Computed values

[r2SCAN] Fe3Pd2Pt2 [C2/m]: Vzz(Pd) = 3.04 ×10²¹ V/m², η of the EFG at Pd = 0.89, magnitude of the Pd quadrupole coupling constant = 48.5 MHz, highest Pd NQR frequency = 13.1 MHz
[r2SCAN] NaRuF5 [C2/c, no. 15]: Vzz(Na) = -0.116 ×10²¹ V/m², η of the EFG at Na = 0.54, magnitude of the Na quadrupole coupling constant = 0.292 MHz, highest Na NQR frequency = 0.153 MHz, Vzz(Ru) = -15.8 ×10²¹ V/m², η of the EFG at Ru = 0.54
[r2SCAN] Sc2CrAgC [P4/mmm, no. 123]: Vzz(Sc) = -7.44 ×10²¹ V/m², η of the EFG at Sc = 0.22, magnitude of the Sc quadrupole coupling constant = 39.6 MHz, highest Sc NQR frequency = 8.43 MHz, Vzz(Cr) = -15.2 ×10²¹ V/m², η of the EFG at Cr = 0.00
[r²SCAN+rVV10] C4H6CuN6S2 [P21/c, no. 14]: Vzz(Cu) = -3.73 ×10²¹ V/m², η of the EFG at Cu = 0.95, magnitude of the Cu quadrupole coupling constant = 19.8 MHz, highest Cu NQR frequency = 11.3 MHz
[r²SCAN+rVV10] BiCuS2 [R-3m, no. 166]: Vzz(Bi) = 3.55 ×10²¹ V/m², η of the EFG at Bi = 0.00, magnitude of the Bi quadrupole coupling constant = 36.2 MHz, highest Bi NQR frequency = 6.04 MHz, Vzz(Cu) = -9.35 ×10²¹ V/m², η of the EFG at Cu = 0.00
[r2SCAN] FrTaTeO6 [P312, no. 149]: Vzz(Fr) = -28.9 ×10²¹ V/m², η of the EFG at Fr = 0.00, Vzz(Ta) = 10.5 ×10²¹ V/m², η of the EFG at Ta = 0.00, magnitude of the Ta quadrupole coupling constant = 805 MHz, highest Ta NQR frequency = 172 MHz
[r2SCAN] zinc selenate [I-4, no. 82]: Vzz(Zn) = 2.26 ×10²¹ V/m², η of the EFG at Zn = 0.00, magnitude of the Zn quadrupole coupling constant = 6.66 MHz, highest Zn NQR frequency = 2.00 MHz, Vzz(Se) = -0.85 ×10²¹ V/m², η of the EFG at Se = 0.00
[r²SCAN+rVV10] KCdSbTe3 [P21/m, no. 11]: Vzz(Sb) = -8.02 ×10²¹ V/m², η of the EFG at Sb = 0.06, magnitude of the Sb quadrupole coupling constant = 105 MHz, highest Sb NQR frequency = 31.6 MHz